{"compound": "LaFe2C2", "space_group": "I4/mmm", "system": "+4.5% biaxial strain in the (001) plane, other dimensions held", "method": "revTPSS", "average DOS within approximately ±0.2 eV of the Fermi level [states/eV per atom]": 0.599}
{"compound": "HfZrSe3Te", "space_group": "No. 156", "system": "-2.25% [1-100] uniaxial strain, lateral dimensions fixed", "method": "HSE06+D3(BJ)", "average DOS within approximately ±0.2 eV of the Fermi level [states/eV per atom]": 0.137, "strain energy E_s [meV/atom]": 4.798, "uniaxial stress (tension positive) [GPa]": -2.800}
{"compound": "HfTaB2", "space_group": "No. 38", "method": "r²SCAN", "average DOS within approximately ±0.2 eV of the Fermi level [states/eV per atom]": 0.290, "average electron speed at the Fermi level [10⁵ m/s]": 6.124, "directionally averaged bare plasma frequency [eV]": 5.078, "directionally averaged resistivity–mean free path product [10⁻¹⁶ Ω m²]": 12.48}
{"compound": "CaLaZr2O6", "space_group": "R32", "method": "HSE12s+SOC", "average DOS within approximately ±0.2 eV of the Fermi level [states/eV per atom]": 0.309}
{"compound": "HfNbIr4Zn2", "space_group": "P4/mmm", "method": "r²SCAN", "average DOS within approximately ±0.2 eV of the Fermi level [states/eV per atom]": 0.274}
{"compound": "MoNi2Al", "space_group": "P4/mmm", "system": "+4.5% shear strain between [110] and [001]", "method": "PBEsol", "average DOS within approximately ±0.2 eV of the Fermi level [states/eV per atom]": 0.769, "average electron speed at the Fermi level [10⁵ m/s]": 3.839, "strain energy E_s [meV/atom]": 12.15, "shearing stress [GPa]": 7.120}
{"compound": "PdTe2", "space_group": "P-3m1", "method": "sX-LDA", "average DOS within approximately ±0.2 eV of the Fermi level [states/eV per atom]": 0.438, "average electron speed at the Fermi level [10⁵ m/s]": 7.644}
{"compound": "Ni2AuIn", "space_group": "P4/mmm", "method": "PBEsol", "average DOS within approximately ±0.2 eV of the Fermi level [states/eV per atom]": 0.324, "shear modulus (VRH average) [GPa]": 66.88, "Hill-averaged Young's modulus [GPa]": 177.4, "elastic tensor component C11 [GPa]": 250.3, "elastic tensor component C12 [GPa]": 117.9, "elastic tensor component C13 [GPa]": 146.7}
{"compound": "Ti3WPd2", "space_group": "No. 65", "method": "r2SCAN+SOC", "average DOS within approximately ±0.2 eV of the Fermi level [states/eV per atom]": 0.908}
{"compound": "Nb3In", "space_group": "Pm-3n", "system": "+0.5% biaxial strain in the (110) plane", "method": "PBEsol", "average DOS within approximately ±0.2 eV of the Fermi level [states/eV per atom]": 1.515, "strain energy E_s [meV/atom]": -0.372, "average in-plane stress (tensile positive) [GPa]": -0.208}
{"compound": "TaMoN2", "space_group": "No. 36", "system": "in the TaNbN2 lattice", "method": "PBEsol", "average DOS within approximately ±0.2 eV of the Fermi level [states/eV per atom]": 0.464}
{"compound": "MgSnCu3Ag", "space_group": "No. 160", "method": "r²SCAN", "average DOS within approximately ±0.2 eV of the Fermi level [states/eV per atom]": 0.150}
{"compound": "Hf5Si", "space_group": "R32", "system": "on the lattice of Ti5Si", "method": "r2SCAN+rVV10", "average DOS within approximately ±0.2 eV of the Fermi level [states/eV per atom]": 0.624}
{"compound": "Ti2NiAg", "space_group": "P4/mmm", "method": "PBEsol+SOC", "average DOS within approximately ±0.2 eV of the Fermi level [states/eV per atom]": 1.248}
{"compound": "MgSr2Zn", "space_group": "P4/mmm", "method": "HSE06", "average DOS within approximately ±0.2 eV of the Fermi level [states/eV per atom]": 0.698, "average electron speed at the Fermi level [10⁵ m/s]": 5.200, "shear modulus (VRH average) [GPa]": 12.18, "Hill-averaged Young's modulus [GPa]": 30.80, "elastic tensor component C11 [GPa]": 32.46, "elastic tensor component C12 [GPa]": 16.01}
{"compound": "BaAg2Al", "space_group": "No. 166", "method": "MS2", "average DOS within approximately ±0.2 eV of the Fermi level [states/eV per atom]": 0.553, "average electron speed at the Fermi level [10⁵ m/s]": 5.771}
{"compound": "Nb6CN2", "space_group": "P312", "method": "vdW-DF3-opt2", "average DOS within approximately ±0.2 eV of the Fermi level [states/eV per atom]": 0.341}
{"compound": "Nb2W", "space_group": "No. 139", "method": "rMS-RPBEl", "average DOS within approximately ±0.2 eV of the Fermi level [states/eV per atom]": 0.978, "average electron speed at the Fermi level [10⁵ m/s]": 5.314}
{"compound": "NiSn", "space_group": "No. 194", "system": "+0.75% axial strain in the [0001] direction", "method": "LDA", "average DOS within approximately ±0.2 eV of the Fermi level [states/eV per atom]": 0.505, "average electron speed at the Fermi level [10⁵ m/s]": 7.167, "strain energy E_s [meV/atom]": 0.358, "uniaxial stress (tension positive) [GPa]": 1.056}
{"compound": "1T-PdSe2", "space_group": "P-3m1", "system": "at 5 GPa", "method": "r²SCAN", "average DOS within approximately ±0.2 eV of the Fermi level [states/eV per atom]": 0.389}
{"compound": "Nb2VMo", "space_group": "Fm-3m", "method": "r²SCAN", "average DOS within approximately ±0.2 eV of the Fermi level [states/eV per atom]": 1.247, "average electron speed at the Fermi level [10⁵ m/s]": 5.011}
{"compound": "LaRu2Si2B", "space_group": "No. 123", "system": "in the LaRu2Al2B lattice", "method": "HISS", "average DOS within approximately ±0.2 eV of the Fermi level [states/eV per atom]": 0.290}
{"compound": "RhPt2Pd", "space_group": "No. 123", "method": "r2SCAN+SOC", "average DOS within approximately ±0.2 eV of the Fermi level [states/eV per atom]": 1.668}
{"compound": "MgScSi2", "space_group": "No. 123", "method": "r²SCAN", "average DOS within approximately ±0.2 eV of the Fermi level [states/eV per atom]": 0.458, "average electron speed at the Fermi level [10⁵ m/s]": 6.620, "directionally averaged bare plasma frequency [eV]": 6.875, "ω_p (basal plane) [eV]": 7.284, "c-axis unscreened plasma energy [eV]": 5.974, "directionally averaged resistivity–mean free path product [10⁻¹⁶ Ω m²]": 9.190}